Compound  Space group  System  experiment  Method  Computed band gap [eV]
Mg2SbPO6  Cmcm  -  -  HSE  4.58
SrZn2As2  -  (100) film, about 8 Å thick (on the ordered crystal's own axes), with Sb for the outermost As  -  SG4  0.00
MnCoB2  Pmc21  (010) surface, 7.9 Å film  -  r²SCAN  0.00
GaFeGe  Fddd  -  -  HSE12s  0.00
Ga2Ti6As  P-62m  (10-10) facet, 12.1 Å film  -  PBEsol+DMFT  0.00
Mg2GeO4  Fddd  -  Mg2GeO4 (spinel, Fd-3m): optical gap 5.1 eV (film, spectroscopic ellipsometry)  HISS  6.09
NiIrTa2Si4  Pm  -  -  r²SCAN  0.00
B2Al8P2SbAs7  Pm  -  -  r²SCAN  0.00
CdGeAs2  Cm  -  CdGeAs2 (chalcopyrite, I-42d): band gap 0.53 eV (298 K)  BEEF-vdW  0.00
Pt4Rh4Ru  I4/mmm  (1 0 0) facet, 4.1 Å film  -  HSE  0.00
RhScLaSi2  I-4m2  (1 0 0) facet, 6.2 Å film  -  r2SCAN+SOC  0.00
InRh5Sc4  P4/mmm  -  -  HISS  0.00